PBEsol gives ordered Cd0.5Zn0.5WO4 (space group P2) a mean nearest-neighbour (NN) distance of tungsten for a coordination number of 4 of 1.861 angstrom.
PBEsol predicts that ordered Cd0.5Zn0.5Mo0.5W0.5O4 (space group P2) has a mean nearest-neighbour (NN) distance of tungsten for a coordination number of 4 of 1.847 angstrom and a mean nearest-neighbour (NN) distance of molybdenum for a coordination number of 4 of 1.854 angstrom.